Calculated properties

(11-20) surface of hexagonal close-packed ruthenium with one adsorbed carbon atom per surface cell, 80 Å² surface cell; PBEsol + Boltzmann transport (remark: the same calculation in r2SCAN missed its lab check); non-specularity 1 − p of electron scattering (0 if specular) 0.708; one surface's contribution to (ρ − ρ0)d in a thick film, averaged over all current directions 5.48 μΩ cm nm; resistivity increase due to surface scattering times film thickness, per surface, for thick films carrying current along [0001] 2.90 μΩ cm nm; resistivity increase due to surface scattering times film thickness, per surface, for thick films carrying current along [1-100] 8.06 μΩ cm nm; diffuse scattering cross-section per defect, σ_diff 7.3 Å²; increase in ρt over the clean surface, normalized to 1 defect per nm² 0.56 μΩ cm nm
C-covered fcc Ir(111), 7.8 C atoms nm⁻², random deposition followed by annealing, mean of 2 samples, 102 Å² surface cell; r2SCAN + Boltzmann transport (remark: this method missed its lab check); non-specularity 1 − p of electron scattering (0 if specular) 0.819; one surface's contribution to (ρ − ρ0)d in a thick film 4.80 μΩ cm nm